First-principles data

compound	case	functional	remark	result
Si3Ge (P-4m2) with Zn on 2.08% of the Si sites (7.5×10²⁰ cm⁻³)	ordered alloy, periodic array of neutral dopants, site beside 2 Si and 2 Ge, at the undoped r2SCAN lattice, site symmetry mm2	r2SCAN	not checked against measurements; another form is close in energy, and other methods may prefer it	spin-orbit-induced change in the band-filling energy Ev − EF of the undoped host at equivalent rigid-band hole doping 0.037 eV
cubic BN (F-43m) with a 3.12% Ge fraction on the B sublattice (2.7×10²¹ cm⁻³)	periodically doped with neutral impurities, r2SCAN cell parameters from before doping	r2SCAN	not checked against measurements	SOC-induced change in EF − E_CBM (undoped host, rigid-band approximation, same electron concentration) 0.000 eV
Si-doped GaP (F-43m, 3.9×10²⁰ cm⁻³, 1.56% of Ga sites substituted)	periodically doped with neutral impurities, r2SCAN cell parameters from before doping	r2SCAN	not checked against measurements	SOC-induced change in EF − E_CBM (undoped host, rigid-band approximation, same electron concentration) 0.000 eV
Ca-doped GaAs (F-43m, 6.25% of Ga sites substituted, 1.4×10²¹ cm⁻³)	periodically doped with neutral impurities, r2SCAN cell parameters from before doping	r2SCAN	not checked against measurements	spin-orbit-induced change in the band-filling energy Ev − EF of the undoped host at equivalent rigid-band hole doping 0.102 eV
Zn-doped AlSb (F-43m, 6.25% of Al sites substituted, 1.1×10²¹ cm⁻³)	periodic neutral dopants, pristine r2SCAN+rVV10 cell	r2SCAN	not checked against measurements	spin-orbit-induced change in the band-filling energy Ev − EF of the undoped host at equivalent rigid-band hole doping 0.159 eV
H-substituted cubic SrTiO3 (Pm-3m) ([H] = 6.2×10²⁰ cm⁻³, 1.23% of O sites)	periodically doped with neutral impurities, r2SCAN cell parameters from before doping	r2SCAN	not checked against measurements	SOC-induced change in EF − E_CBM (undoped host, rigid-band approximation, same electron concentration) 0.009 eV
Zn2SnO4 (P4122) with substitutional W_Zn on 3.12% of Zn sites, 7.7×10²⁰ /cm³	supercell with periodic neutral dopants, first shell 6 O, lattice vectors of the undoped host (r2SCAN), local symmetry 2	r2SCAN	not checked against measurements	SOC-induced change in EF − E_CBM (undoped host, rigid-band approximation, same electron concentration) 0.000 eV